First-principles data

amorphous gallium-zinc oxide (2:1 Ga:Zn), Ga atom (bonded to 4 O; 3.19 Å from the defect) at an O vacancy holding one H (charge +1; as H on metal; the missing O was bonded to 2 Ga and 1 Zn; nearest metals Ga at 1.8 Å, Zn at 2.0 Å, Ga at 2.5 Å, Zn at 3.1 Å and Ga at 3.3 Å) / r2SCAN (remark: not checked against measurements; a learned potential made the glass; without the cell's charged background, about 0.2 eV higher per unit of positive charge; with the core hole its sign may differ) / initial-state Ga 1s binding-energy shift (relative to its element's mean in the defect-free film) -0.24 eV / initial-state Ga 1s binding-energy shift (relative to the same atom without the defect) -0.04 eV
orthorhombic Pbcn HfO₂, polar-phase (011) in-plane lattice, ε_∥ = +2%, this phase in its lowest-energy epitaxial orientation / HSE06 on r2SCAN+rVV10 geometries (remark: not checked against measurements) / highest filled level relative to the polar Pca21 film's (aligned at the anions) -0.29 eV / lowest empty level relative to the polar Pca21 film's (aligned at the anions) 0.00 eV
hexafluorobutadiene adsorbed on bare monoclinic ZrO2(-111), molecularly adsorbed at 0.75 per nm² / r2SCAN+rVV10 (remark: at best metastable, as a reacted form is lower in r2SCAN+rVV10) / deformation energy of the surface 2.11 eV / deformation energy of the adsorbate 3.74 eV / interaction energy of the deformed adsorbate and surface -7.78 eV / nonlocal dispersion term of the adsorption energy -0.54 eV
layer-ordered wurtzite AlN with La on 8.33% of cation sites, filling one basal plane after the next adjacent one, Al₄₄La₄N₄₈ supercell, zero stress, monodomain / LDA (remark: not checked against measurements) / piezoelectric constant e33 1.77 C/m² / piezoelectric constant e31 -0.61 C/m² / piezoelectric constant e15 -0.53 C/m² / piezoelectric constant e31,f of a clamped film -1.25 C/m²
Al3 Sc1 in Pm-3m, V_Al-V_Sc divacancy / PBEsol (remark: not checked against measurements) / binding energy (positive if they attract) (Al vacancy and Sc vacancy) 0.01 eV
gaseous Cu(OH)(Me-amd)⁺, triplet, cation of: (N,N'-dimethylacetamidinato)(hydroxo)copper / ωB97X-D3(BJ) (remark: a ground state's spin is unsure) / Hirshfeld charge on the Cu atom 0.64 e / Hirshfeld charge on the hydroxo ligand -0.20 e / Hirshfeld charge on the N,N'-dimethylacetamidinato ligand 0.56 e / Hirshfeld spin population on the Cu atom 0.58 / Hirshfeld spin population on the hydroxo ligand 0.35 / Hirshfeld spin population on the N,N'-dimethylacetamidinato ligand 1.07
amorphous In-Ga-Zn-O (In:Ga:Zn = 1:3:2), O atom (bonded to 2 Ga and 1 Zn; 3.70 Å from the defect) at interstitial H (charge +1; as a hydroxyl; nearest metals Zn at 2.5 Å, In at 2.5 Å, Ga at 2.5 Å, Zn at 2.6 Å and In at 2.7 Å) / r2SCAN (remark: not checked against measurements; a learned potential made the glass; without the cell's charged background, about 0.2 eV higher per unit of positive charge; with the core hole its sign may differ) / initial-state O 1s binding-energy shift (relative to its element's mean in the defect-free film) -0.13 eV / initial-state O 1s binding-energy shift (relative to the same atom without the defect) 0.12 eV
gas-phase reaction Fe(Me-amd)3 + H2O → Fe(OH)(Me-amd)2 + HMe-amd, Me-amd: N,N'-dimethylacetamidinato / transition-state theory on ωB97M-V//PBE0-D3(BJ) (remark: not checked against measurements; the saddle lies below the separated products; a ground state's spin is unsure; the barrier from the reactants' complex may be much higher) / log10 of the rate per molecule in s⁻¹ under 100 Pa of the co-reactant (200 °C) -0.2 / log10 of the rate per molecule in s⁻¹ under 100 Pa of the co-reactant (300 °C) 0.0 / log10 of the rate per molecule in s⁻¹ under 100 Pa of the co-reactant (400 °C) 0.2
MeOH adsorbed on bare Ni(111), coverage 1.20 per nm², intact / RPBE / shortest bond from adsorbate O to surface Ni 2.30 Å
gas-phase dissociation AlCl2(OiPr) → AlCl2 + OiPr / CCSD(T)//ωB97X-D3(BJ) (remark: not checked against measurements) / bond dissociation energy at 0 K 5.01 eV
N₂ adsorbate on the clean (0001) surface of cobalt, molecularly adsorbed at 1.19 per nm² / r2SCAN+rVV10 / deformation energy of the surface 0.13 eV / deformation energy of the adsorbate 0.02 eV / interaction energy of the deformed adsorbate and surface -0.74 eV / nonlocal dispersion term of the adsorption energy -0.14 eV / zero-point energy change on adsorption 0.05 eV / highest harmonic wavenumber of the adsorbate 2203 cm-1
the gas-phase dissociation SiBrI3 → SiI3 + Br / B2GP-PLYP-D3(BJ)//ωB97X-D3(BJ) (remark: not checked against measurements) / bond dissociation energy at 0 K 3.52 eV
amorphous In-Ga-Zn-O (In:Ga:Zn = 1:3:6), O atom (bonded to 2 Ga and 1 Zn at 1.86 to 1.99 Å), melt-quench model no. 3, without defects / HSE06 on r2SCAN geometries (remark: such values missed their lab check; a learned potential made the glass) / quadrupole coupling C_Q of ¹⁷O 5.84 MHz
gaseous Ti(C7H10FSi)Cl3 (C7H10FSi has SMILES C[Si](C)(F)[c-]1cccc1), from the crystal with space group P-1, 4 formula units per primitive cell / rev-vdW-DF2 / dipole moment 2.38 D / mean Ti-Cl bond length 2.228 Å / mean Ti-C bond length 2.368 Å
In–Re pair (neutral atoms, isolated), lowest potential curve found, separated-atom asymptote set to zero / scalar-relativistic ωB97M-V (remark: not checked against measurements) / interaction energy (0.9 Å apart) 444.2 eV / interaction energy (1 Å apart) 279.0 eV
alpha-Al₂O₃, C at an interstitial site (Cᵢ) / r2SCAN (remark: the spin is unsure; a lower state may be missing) / unpaired electrons (charge +4) 0.0 / unpaired electrons (charge +2) 0.0 / unpaired electrons (charge 0) 0.0 / unpaired electrons (charge -1) 1 / unpaired electrons (charge -2) 0.0 / local moment on the C atom (charge -1, in its PAW sphere) 0.28 μB